Simulation summary

| Compound | Space group | Case | Theory | Result |
|---|---|---|---|---|
| tetragonal Cs2TlNi2F7 | I4/mmm, #139 | - | r²SCAN+U | hole effective mass in the ab plane 1.5 m0 |
| Ag2PbAuCl8 | P2/m | - | r²SCAN+rVV10 | first-neighbor distance r(Au–Cl) 2.35 Å; first-neighbor distance r(Ag–Cl) 2.52 Å; first-neighbor distance r(Pb–Cl) 2.86 Å |
| InTiVF6 | C2/c | - | r²SCAN+U shifted to the HSE06 gap | direct absorption onset at α = 1 μm⁻¹ 2.81 eV; calculated optical absorption onset relative to Eg 0.02 eV; direct absorption onset at α = 10 μm⁻¹ 4.98 eV; absorption coefficient at 589 nm from direct transitions 0.00 per μm; ideal solar cell efficiency η (thickness L = 0.5 μm, direct absorption) 2.8 % |
| orthorhombic K2SrCdBiSb | Pmc2_1, #26 | Mössbauer signal from 121Sb nuclei | r²SCAN+rVV10 | Sb IS vs. InSb 0.97 mm/s; quadrupole coupling eQV_zz at the Sb site -8.36 mm/s; Vzz(Sb) 19.1 ×10²¹ V/m²; ηQ(Sb) 0.89 |
| triclinic Li2PbPaBr8 | P-1, #2 | - | r²SCAN+rVV10 shifted to the HSE06 gap | long-wavelength refractive index 1.84; clamped-ion dielectric permittivity ε(∞) 3.38; 589 nm refractive index 1.88; optical anisotropy Δn in the long-wavelength limit 0.070; double refraction for 589 nm light 0.077; V-number 33 |
| monoclinic C10H11N3O2S | Cc, #9 | - | r²SCAN+rVV10 | hole effective mass mh* at 5° from [100] 5.3 m0; hole eff. mass (b direction) 13 m0; hole effective mass at 5° from the c* axis 22 m0 |
| triclinic V2OF5 | P1, #1 | - | r²SCAN+U | hole eff. mass (b direction) 3.0 m0 |
| monoclinic Ca4LaAg2 | P2_1/m, #11 | - | r²SCAN | electron occupation of the 5d subshell per lanthanum atom 2.5; occupied La 5d band center relative to the Fermi level -1.03 eV; electron occupation of the 4f subshell per lanthanum atom 0.1; occupied La 4f band center relative to the Fermi level -0.97 eV; electron occupation of the 4d subshell per silver atom 9.9; occupied Ag 4d band center relative to the Fermi level -5.08 eV |
| monoclinic HfTaNb2C4 | P2/m, #10 | - | r²SCAN | hyperbolic bandwidth 0.00 eV; mean imaginary part of the interband dielectric function from 800 to 2500 nm 21 |
| monoclinic K2NpSnCl8 | P2/m, #10 | - | r²SCAN+U | volume 33.7 A^3/atom |
| tetragonal Y5GaS4 | I4/m, #87 | - | r²SCAN | single-crystal elastic constant C16 22.8 GPa |
| tetragonal Sr2Cu3SnGe4 | P-4m2, #115 | - | r²SCAN | electron occupation of the 3d subshell per copper atom 9.7; occupied Cu 3d band center relative to the Fermi level -3.34 eV; electron occupation of the 5s subshell per tin atom 1.3; occupied Sn 5s band center relative to the Fermi level -8.39 eV; electron occupation of the 5p subshell per tin atom 2.7; occupied Sn 5p band center relative to the Fermi level -4.47 eV |
| orthorhombic LuPd2Si | Pnma, #62 | - | r²SCAN | electron occupation of the 5d subshell per lutetium atom 2.0; occupied Lu 5d band center relative to the Fermi level -3.09 eV; electron occupation of the 4f subshell per lutetium atom 14; occupied Lu 4f band center relative to the Fermi level -5.14 eV; electron occupation of the 4d subshell per palladium atom 9.2; occupied Pd 4d band center relative to the Fermi level -3.83 eV |
| triclinic C10H9BrN4S | P-1, #2 | - | r²SCAN+rVV10 | Vzz(S) 22.3 ×10²¹ V/m²; ηQ(S) 0.50; abs(CQ) for S 37.5 MHz; max. NQR freq. (S) 19.5 MHz; Vzz(Br) 74.6 ×10²¹ V/m²; ηQ(Br) 0.09 |
| orthorhombic LaAuZn | Pnma, #62 | - | r²SCAN | elastic shear modulus 21.0 GPa; Young's modulus (Y) 57.0 GPa; Poisson coefficient 0.36; D_calc 9.75 g cm⁻³; bulk modulus 61.1 GPa; AU 0.69 |
| tetragonal Ag4ZnGa4 | I4/mmm, #139 | - | r²SCAN | average Bader charge of Ag -0.15 e; average Bader charge of Zn 0.27 e; average Bader charge of Ga 0.08 e |
| SbPCl4F6 | P4/n | - | r²SCAN+rVV10 | conduction-band effective mass parallel to the ab plane 2.0 m0; effective mass of electrons along the crystallographic c axis 11 m0 |
| monoclinic Na2ScCrS4 | P2/m, #10 | - | r²SCAN | site-averaged Cr spin moment (incl. induced contributions) 3 μB |
| tetragonal Zr5AlSb2 | I4/mcm, #140 | - | r²SCAN | unscreened Drude plasma frequency ħω_p 2.75 eV; smallest principal value of unscreened ħω_p 1.87 eV; lowest-energy plasmon 17.13 eV; solar energy absorption of an opaque layer 46 %; daylight transmittance of a 10 nm film 32 %; hyperbolic bandwidth 0.00 eV |
| orthorhombic PdGeS | Pca2_1, #29 | - | r²SCAN | average electron effective mass 0.18 m0 |
| monoclinic Ca2CrVO6 | P2_1/c, #14 | - | r²SCAN+U | bulk/shear modulus ratio 1.78; longitudinal speed of sound 8.76 km/s; transverse sound velocity 4.96 km/s; average sound velocity 5.52 km/s; Debye temp. 747 K; κL,min 2.2 W/m-K |
| monoclinic MnCrSbF6 | C2/c, #15 | - | r²SCAN+U | average electron effective mass 13.00 m0 |
| orthorhombic Pb2CuPuS5 | Cmc2_1, #36 | - | r²SCAN | net magnetization 0.00 Bohr magnetons per atom |
| orthorhombic C4H4O6Pb | P2_12_12_1, #19 | - | r²SCAN shifted to the HSE06 gap with spin–orbit coupling | real part of the refractive index for E ∥ a at 589 nm 1.89; refractive index at 589 nm for light polarized along b 1.86; refractive index along the c axis at 589 nm 1.80 |